DFT results

Calculations on kappa-carbide AlCo3C with r2SCAN yield a magnetic moment of 0.57 μB per atom.